Q: What does MS2 give for ordered GaAs0.5Sb0.5 (P-4m2, tetragonal)?
A: The calculated band-gap energy is 0.32 eV.
In the lab, GaAs0.5Sb0.5 (alloy, F-43m) shows a band gap of 0.81 eV.

Q: What does PBE+D3(BJ) give for SO6I2 (C2/c, monoclinic)?
A: The a-axis length is 15.31 Å, the lattice parameter b is 4.715 Å, the c lattice constant is 9.953 Å, the mass per unit volume is 4.235 g/cm³, the avg. NN distance r_NN is 1.720 Å and the lattice angle β of the conventional cell is 123.6 degrees.

Q: What does DFT-PBE give for a sheet of NiO?
A: The density of states within about 0.4 eV of the Fermi energy is 0.832 states/eV per atom, the spin polarisation near the Fermi level is -37.15 % and the largest on-site spin moment is 0.821 μ_B.

Q: What does DFT-PBE give for Ti3C2Si MAX phase?
A: The density of states within about 0.4 eV of the Fermi energy is 0.306 states/eV per atom.